{"formula": "ZrWSn2Se6S2", "sg": "C2/m, No. 12", "xc": "r²SCAN", "remark": "doubtful: the cell and its end members may not have kept one structure", "energy of mixing from ZrWSn2S8 and ZrWSn2Se8 in the C2/m structure [meV/atom]": 5.918}